Calculated properties

Formula & Case & Functional & Remark & Reactive adsorption energy from the gas (negative if exothermic) [eV] \\
\hline
CF3COOH adsorbed on bare Si(100), with buckled dimers (p(2×2)) & coverage 0.85 per nm², reacted: split into C2O2F3 (on Si) and H (on Si), 1 O-H bond opened & RPBE-D3//r2SCAN+rVV10 & the same calculation in r2SCAN+rVV10 missed its lab check; other products may be lower & -1.96 \\
AlEt3 adsorbed on dried amorphous SiO2, with strained, exposed Si and 1.4 free OH per nm² & coverage 0.69 per nm², reacted: split into AlC4H10 (on O) and C2H5 (on Si), 1 Al-C bond opened & rev-vdW-DF2//r2SCAN+rVV10 & the same calculation in r2SCAN+rVV10 missed its lab check; one small patch, and a learned potential made the glass; counts from the monomer, though the vapour can be largely dimers; the surface is metastable, as it has a lower form; other products may be lower & -3.66 \\